## freestanding (-111)-oriented monoclinic Hf0.5Zr0.5O2 (P21/c) thin film with a thickness of 6 cation layers, Hf and Zr in alternate planes, bare, doped with 1 Ti for Hf per 44 Å² cell, dopants in the second cation layer
PBEsol on r2SCAN+rVV10 geometries results
remark: the same calculation in r2SCAN+rVV10 missed its lab check
segregation energy from the film's middle (negative if favorable): 0.022 eV per Ti

## isolated slab with 6 metal-atom layers built from bulk ferroelectric Pca21 ZrO2 in the (100) orientation, polar axis c, 1×2 cell, bare, doped with 1 Ti for Zr per 51 Å² cell, dopants in the outermost cation layer
r2SCAN+rVV10 results
remark: this method missed its lab check; includes the doped film's leaving its phase with the dopants in the middle
segregation energy from the film's middle (negative if favorable): -0.389 eV per Ti